DFT results

Compound; Symmetry; System; Functional; Remark; Result; measured
Hf6CCl12; R-3; -; r2SCAN+rVV10; -; "density 6.04 g/cm³; formation energy ΔEcp relative to the most competing phases 94 meV/atom; cohesive energy Ec 5.24 eV per atom"; -
sodium yttrium tetrafluoride; P4/nbm, #125; -; HSE06; -; computed direct gap Eg^dir 9.34 eV; -
Ga₂SnO₄Cl₂; C2/m, #12; -; r2SCAN+rVV10, averaged at 300 K; -; ⟨mh*⟩ 7.72 m0; -
Ca₂PtAu; Fm3̄m, #225; -; r2SCAN; -; computed band gap Eg 0.00 eV; -
LuFe₄Ge₂; Pnnm, #58; -; r2SCAN; -; total magnetic moment per atom 1.37 μ_B/atom; -
Na₅(N₃)Cl₄; C2/m, #12; -; r2SCAN; -; "self-trapping energy of the hole polaron 0.87 eV; depth of the in-gap state of the self-trapped hole 1.89 eV"; -
AlAsO4; Pnma; -; PBEsol; -; E_f -2.01 eV per atom; AlAsO4 (P3121): formation enthalpy -1431.1 kJ/mol (298.15 K)
antimony orthophosphate; P2₁/m, #11; -; BEEF-vdW; -; computed direct gap Eg^dir 4.41 eV; -
AcPt₂Si₂(101) surface; C2/m, #12; -; r2SCAN; -; surface energy γ 1.13 J/m2; -
Si: silicon with 3 H added and 1 Si removed, in charge state +1, structure cb5344; -; -; our DFT code (PBEsol); -; energy relative to the initial configuration -1.32 eV; -
CaLa2H8; P-3m1; -; r2SCAN; -; computed direct gap Eg^dir 2.16 eV; -
aluminum-doped 4H-SiC with a doping concentration of 10^17.8 cm⁻³, annealed at 1200 °C after growth at 2000 °C, an anion share of 1 and a hydrogen pressure of 10^−1 bar; -; -; VASP (PBEsol with hybrid band edges); hydrogen from H2 or its compound with the anion, whichever gives it the lower chemical potential; "log10 of the hole concentration in cm⁻³ 15.75; acceptor ionisation energy 0.354 eV; dopant supersaturation -1.64 eV"; -
YNi₄Cu; P6/mmm, #191; -; r2SCAN; -; volume 13.4 Å³/atom; -
BaSbO₃; Fm3̄m, #225; -; r2SCAN; -; volume 15.3 Å³/atom; -
Ba₂AgAlSi₂; P4̄m2, #115; -; r2SCAN+rVV10; -; "density 5.00 g/cm³; cohesive energy Ec 3.89 eV per atom; density of states at the Fermi level 0.132 per eV per atom"; -
PbVO3Cl; P21/c; -; r2SCAN+rVV10; -; "density 6.13 g/cm³; formation energy ΔEcp relative to the most competing phases 41 meV/atom; cohesive energy Ec 5.08 eV per atom"; -
Cu₂ZrSn(112̄0) surface; P6₃/mmc, #194; -; PET-MAD, on a structure that it relaxed and DFT didn't; -; adsorption energy of atomic carbon with the structure optimized and evaluated by a machine-learning potential 1.94 eV; -
lead(II) chromate(001) surface; I4₁/a, #88; -; band alignment in G0W0 (on r2SCAN's bands); -; "G₀W₀ ionization energy (IE) of the lowest-energy facet 7.83 eV; EA (G0W0) 4.80 eV"; -
Pb₂CdF₆; Immm, #71; -; HSE06; -; computed band gap Eg 5.19 eV; -
MeSiHCl2 at T = 300 °C; -; -; our DFT code (PBE-D3); -; "saddle-point energy on oxide 0.46 eV; ΔEr on the oxide surface -0.26 eV; log10 of the selectivity toward oxide -5.76; log10 hole-coating exposure (Pa·s) 1.38"; -
La₂NSe; R3̄m, #166; -; r2SCAN; -; E_f -1.88 eV per atom; -
copper tantalum telluride; P4̄3m, #215; -; r2SCAN+rVV10; -; volume 25.7 Å³/atom; -
L12 PdCu₃; Pm3̄m, #221; -; PBE; -; E_f -0.10 eV per atom; -
PtGa4; P4/mmm; (001) surface; r2SCAN; -; surface energy γ 0.69 J/m2; -